Computed values

When a surface Ru atom (bonded to H and 9 Ru, and to B of the adsorbate; 1.2 Å below the adsorbate-free surface's top heavy atom; one of 2 alike) beside reacted BH3 (split into BH2 (on O and Ru) and H (on Ru)) on Ru(0001), with a quarter layer of O in hcp hollows (2×2) (coverage 0.99 per nm²) is calculated with PBEsol ΔSCF on r2SCAN+rVV10 geometries (remark: its lab check passed, but had no case like this; other products may be lower), the binding energy of the Ru 3d5/2 photoemission line (zero at the Fermi level, calibrated using one measured line) is 279.74 eV and the ruthenium 3d5/2 core-electron binding energy shift (ΔCEBE) from the same level in the substrate is -0.25 eV.